crystal	space group	system	theory	remark	result
cluster of 4 Rh atoms on α-cristobalite SiO2(101) terminated by 2.4 OSi(CH3)3 and 2.4 OH groups per square nanometer	-	most stable cluster geometry obtained, surface reaction not included	r2SCAN+rVV10	this method missed its lab check; may include a change of the surface itself; an atom lies within the surface; rests on an intact structure that is metastable against reacting with the surface	splitting energy into 2-atom + 2-atom adsorbed clusters 2.40 eV
GaAs	-	Cu substitutional on Ga (Cu_{Ga}), spin state with total moment 2 μB for defect charge 0 and 1 μB for defect charge -1	DFT-r2SCAN	depends on the cell's size; such barriers missed their lab check, and real ones can be far lower	Marcus-theory energy barrier to hole capture, initial charge -1 0.08 eV
beta-Si3N4 (0001) (clean surface)	-	surface N atom (bonded to 2 Si, and to W of the adsorbate; 0.2 Å below the adsorbate-free surface's top heavy atom; one of 3 alike) beside intact adsorbed W(NtBu)2(NMe2)2, coverage 0.67 × 10¹⁴ cm⁻²	PBEsol ΔSCF on r2SCAN+rVV10 geometries	its lab check passed, but had no case like this; the surface is metastable, as it has a lower form; partly dissociated, with a bond stretched by over 18%	N 1s core-level binding energy (CLBE, from the surface's pre-adsorption vacuum level, aligned to one measured peak) 402.07 eV; N 1s core-level shift with respect to the substrate line -0.74 eV
polar orthorhombic (Pca21) Hf0.5Zr0.5O2 with Mg on 3.12% of the cation sites and W on 3.12% of the cation sites	-	stress-free, one quasi-random Hf15Zr15MgWO64 cell, lowest unconstrained path found for polarization reversal in 32 formula units	DFT-r2SCAN	not checked against measurements	polarization reversal barrier 41.1 meV per formula unit
reaction TiCpCl3(g) + 2 SiHCl3(g) + 2 H2(g) → TiSi(s) + SiCl4(g) + CpH(g) + 5 HCl(g)	-	-	r2SCAN+rVV10//rev-vdW-DF2	this method missed its lab check, putting depositions too far uphill	electronic energy change of the reaction, ΔE 5.11 eV; ΔG at 200 °C with each gas at 1 bar 3.85 eV; ΔG at 300 °C with each gas at 1 bar 3.59 eV; ΔG at 400 °C with each gas at 1 bar 3.33 eV
isolated P adatom on a 1T-SnS2 monolayer	-	-	rev-vdW-DF2	not checked against measurements	adatom binding energy relative to the free atom (negative = bound) -1.969 eV
a-InZnO (In:Zn = 5:1)	-	O atom (neighbours In at 2.15 Å (which has 5 O), In at 2.19 Å (6 O), In at 2.19 Å (6 O), In at 2.38 Å (6 O); 3.39 Å from the defect) at an O vacancy holding one H (charge +1; as H on metal; the missing O was bonded to 2 In and 1 Zn; nearest metals Zn at 1.9 Å, In at 2.2 Å, In at 2.6 Å, Zn at 2.7 Å and In at 3.3 Å)	DFT-r2SCAN	not checked against measurements; a learned potential made the glass; includes a lasting rearrangement of the glass; without the cell's charged background, about 0.2 eV higher per unit of positive charge; with the core hole its sign may differ	initial-state O 1s binding energy relative to the average for oxygen in the defect-free film -0.13 eV; initial-state O 1s core-level binding energy shift relative to the same atom in the defect-free structure 0.37 eV
cubic Y2O3	No. 206	H–Si complex (H_{i}–Si_{Y}), charge +2, C1 symmetry, local vibrational mode: the 4th highest of 7, mainly a stretch of O-Si	DFT-r2SCAN	its lab check passed, but had no case like this	isotopic shift Δν in the harmonic approximation (³⁰Si relative to ²⁸Si at the Si atom of the defect) -11.0 cm-1; ¹⁶O → ¹⁸O isotope shift of the harmonic frequency for an O atom 1.68 Å from the defect Si atom -11.5 cm-1
In-Ga-Zn oxide (amorphous, 2:3:1 metal atomic ratio)	-	O atom (bonded to 1 In, 1 Ga and 1 Zn at 1.78 to 2.09 Å), pristine structure from quench run 8	HSE06 on r2SCAN geometries	such values missed their lab check; a learned potential made the glass	¹⁷O C_Q 4.39 MHz
pre-reactive complex in the gas-phase reaction of ZrCl4 with HN(CH3)2 forming Zr(N(CH3)2)Cl3 and HCl	-	singlet state	PBE0-D3(BJ)//ωB97X-D3(BJ)	not checked against measurements	298 K enthalpy referenced to the isolated reactants -103.2 kJ/mol
Ge(100)-(2×1), with one Br on each dimer atom	-	etch step (*Ge)2(*GeBr)GeBr + H2O(g) → (*Ge)2GeBr(OH) + *GeHBr (H2O breaking the Ge-Ge dimer bond), 1.28 nm² cell	transition-state theory on rev-vdW-DF2//r2SCAN+rVV10	r2SCAN+rVV10 missed its lab check on barriers	common logarithm of the rate in s⁻¹ per empty site for crossing the barrier from the gas at 1 Torr and 25 °C -16.5; common logarithm of the rate in s⁻¹ per empty site for crossing the barrier from the gas at 1 Torr and 250 °C -8.6; common logarithm of the rate in s⁻¹ per empty site for crossing the barrier from the gas at 1 Torr and 600 °C -4.2; log10(k/s⁻¹) for barrier crossing from the adsorbed state at 25 °C -13.2; log10(k/s⁻¹) for barrier crossing from the adsorbed state at 250 °C -2.4; log10(k/s⁻¹) for barrier crossing from the adsorbed state at 600 °C 3.4
single titanium atom on the (0001) face of magnesium	-	-	transition-state theory on RPBE with r2SCAN+rVV10's prefactor	the same calculation in r2SCAN+rVV10 missed its lab check on barriers; only a scale, as the barrier is under 3 kT	k_hop per path along the easiest direction (T = 25 °C) 3.4e+11 s⁻¹; k_hop per path along the easiest direction (T = 100 °C) 4.9e+11 s⁻¹; k_hop per path along the easiest direction (T = 250 °C) 7.4e+11 s⁻¹; k_hop per path along the easiest direction (T = 400 °C) 9.3e+11 s⁻¹
Al substituting for Si at the coincidence interface of tetragonal MoSi2(110) with Ta-terminated WC-type TaN(0001)	-	1 solute per 0.71 nm², 4:9 surface unit cell match, twist angle 0.1°, TaN strain 2.8% and 2.5%	DFT-r2SCAN	not checked against measurements; an idealized interface, with no sites tried inside the TaN; the host has moments that may be an artifact; the conductor would break within itself first	ΔE_FS of a substitutional solute, bulk MoSi2 site to MoSi2 fracture surface (negative if bound) -0.28 eV
amorphous HfO2 bearing 6.7 fluorine atoms per square nanometer	-	F atom (bonded to Hf of the surface) of reacted ClF3 (split into ClF2 (on Hf) and F (on Hf)), coverage 0.84 × 10¹⁴ cm⁻²	PBEsol ΔSCF on r2SCAN+rVV10 geometries	its lab check passed, but had no case like this; one small patch, and a learned potential made the glass; the surface is metastable, as it has a lower form; other products may be lower	F 1s core-level binding energy (CLBE, from the surface's pre-adsorption vacuum level, aligned to one measured peak) 689.84 eV
gas-phase dissociative ionization e⁻ + PMe2(NiPr2) → PMe2 + NiPr2⁺ (rearranged) + 2 e⁻	-	-	B2GP-PLYP-D3(BJ)//ωB97X-D3(BJ)	not checked against measurements	thermochemical onset at 0 K 7.47 eV
Zn2SnO4 (P4122) containing 7.7×10²⁰ cm⁻³ substitutional Ti on Zn sites (3.12% site fraction)	-	charge-neutral periodic doping, site bonded to 6 oxygen atoms, cell fixed to the undoped r2SCAN lattice, no spin-orbit interaction	DFT-r2SCAN	not checked against measurements	lowest maj.-spin Ti d-level centroid in the CB, E − E_VBM 2.70 eV; lowest majority-spin conduction-band Ti d level, bottom relative to E_VBM 2.67 eV; top of the lowest titanium d level, majority spin, in the conduction band, above the valence band edge 2.73 eV; occupancy of the lowest majority-spin Ti d level in the conduction band 99 %; Ti site-projected fraction of the lowest majority-channel Ti d-like CB state 80 %